Computed values

crystal & space group & theory & ΔH$_f$ [eV per atom] \\
\hline
PbVGe & P3$_1$12 & PET-OMat-S (machine-learned potential) & 0.3 \\